{"formula": "dimerized Si(100)-(2×1) with one terminal Si-Cl bond per dimer atom", "case": "etch step (*Si)2(*SiCl)Si• + CCl4(g) → (*Si)2(*SiCl)SiCl + CCl3(g) (the dangling bond taking Cl from CCl4), 1.18 nm² cell", "xc": "HSE06-D3(BJ)//r²SCAN+rVV10", "remark": "its k-points omit Γ, so the gap may be too wide", "theoretical gap of the thin slab with its surface states (before the step) [eV]": 1.48, "highest occupied level of the slab (before the step, relative to vacuum) [eV]": -6.32, "lowest unoccupied level of the slab (before the step, relative to vacuum) [eV]": -4.84, "theoretical gap of the thin slab with its surface states (after the step, with any gaseous product gone) [eV]": 1.96, "highest occupied level of the slab (after the step, with any gaseous product gone, relative to vacuum) [eV]": -6.49, "lowest unoccupied level of the slab (after the step, with any gaseous product gone, relative to vacuum) [eV]": -4.54}
{"formula": "gas-phase dissociation GaH2(OMe) → GaH(OMe) + H", "xc": "CCSD(T)//ωB97X-D3(BJ)", "remark": "not checked against measurements", "bond dissociation energy at 0 K [eV]": 3.40}